Simulation summary

RbAlSbH (space group R3m), neutral H vacancy, 32-atom cell by r²SCAN+D3(BJ)-ATM => M_tot per cell 1 μB, largest single-site spin moment (m_max) 0.213 μB
Ge2Bi2Se5, sheet by TASK => electron affinity χ 4.29 eV
cubic Sc4Rh7Ge6 (space group Im-3m), Al_Ge, site fraction 1/12 by r²SCAN => length of lattice vector a 8.126 Å, mean dopant–neighbour distance over the 5 closest atoms 2.550 Å, volume change per atom 0.132 %
trigonal ordered Ga0.5Al1.5NAs (space group P3m1) by HSE => density of states within about 0.4 eV of the Fermi energy 0.069 states/eV per atom
orthorhombic IrNi5 (space group Amm2), (010) slab, film thickness 3.8 Å by DFT-LDA => density of states within about 0.2 eV of the Fermi energy 1.899 states/eV per atom, near-EF spin polarization -50.02 %, largest single-site spin moment (m_max) 0.952 μB
tetragonal AgBGeO4 (space group I-4), V_Ag^×, 28-atom cell, chemical potentials of the pure elements by vdW-DF2 (remark: doubtful: it includes the strain energy of another functional's geometry) => defect formation enthalpy ΔHf 0.58 eV
tetragonal Zr3Ge2 (space group P4/mbm), Nb_Zr (4-fold site), site fraction 1/18 by r²SCAN => length of lattice vector a 7.175 Å, length of lattice vector c 3.755 Å, mean dopant–neighbour distance over the 4 closest atoms 2.803 Å, volume change per atom -0.855 %
rhombohedral CaHgBr2 (space group R-3m), (11-20) slab, film thickness 14.5 Å by GGA-PBEsol => electron affinity χ 2.75 eV
rhombohedral YScAsTe (space group R3m), (11-20) slab, film thickness 10.0 Å by GGA-PBEsol => density of states within about 0.2 eV of the Fermi energy 0.407 states/eV per atom
tetragonal MoNi2Si2 (space group P4/mbm) by HISS => calculated band gap 0.00 eV
trigonal InAl2As3 (space group P3m1), V_Al^× (site 4 of 4), 36-atom cell, chemical potentials of the pure elements by PET-OMat-S (machine-learned potential) => defect formation enthalpy ΔHf 2.60 eV
Zr2PS2 (space group R-3m), Se substituting for S, 1 in 14 by rVV10 => density of states within about 0.4 eV of the Fermi energy 0.354 states/eV per atom
NaH4AsO5 (space group P21/m), N substituting for O (next to 1 As and 3 H), 10% N by GGA-PBEsol (remark: doubtful) => mean dopant–neighbour distance over the 4 closest atoms 1.607 Å
3R-Lu2CCl2, 2D sheet, 2-layer-thick film by PET-OMAD-S+D3(BJ) (machine-learned potential) => cleavage energy 0.45 J/m²
wolframite-type FeWO4, (001) slab, film thickness 9.8 Å by r²SCAN => largest single-site spin moment (m_max) 3.532 μB
hexagonal Ca2TiIr3 (space group P63/mmc), Ca_Ir^×, 36-atom cell, chemical potentials of the pure elements by r²SCAN+SOC (remark: doubtful: it includes the strain energy of another functional's geometry) => defect formation enthalpy ΔHf 2.79 eV
rhombohedral NaLuSe2 (space group R-3m), (11-20) slab, film thickness 8.0 Å by HSE => electron affinity χ 2.50 eV
tetragonal MoCuAl2 (space group P4/mmm), V_Cu^×, simulation box of 32 atoms by GGA-PBEsol (remark: doubtful) => M_tot per cell 1.284 μB
Cs2NbSeCl5 (space group I4mm), Br substituting for Se, 1 in 4 by GGA-PBEsol => ΔE_sub -0.83 eV
tetragonal HfTi2NbN4 (space group P4mm), Ti_Nb^×, 32-atom cell, chemical potentials of the pure elements by HSE (remark: doubtful: it includes the strain energy of another functional's geometry) => defect formation enthalpy ΔHf -1.48 eV
monoclinic Sr2YTaO6 (space group P21/c), (010) slab, film thickness 8.8 Å by DFT-LDA => E_vac − E_VBM 5.58 eV
monoclinic MgCu2SiSe3Te (space group Cm), (010) slab, film thickness 12.2 Å by GGA-PBEsol => calculated band gap 1.53 eV
monoclinic CdHg5Se2Te4 (space group Cm), V_Te^× (site 1 of 4), simulation box of 36 atoms by HISS (remark: doubtful) => calculated largest eigenvalue gap in the neighborhood of the Fermi level 0.902 eV, calculated occupied-unoccupied gap 0.902 eV
In4GaTe5 (space group Immm) by PET-MAD-S 1.6 (machine-learned potential) (remark: without LO-TO splitting) => ω_max(Γ) 120 cm-1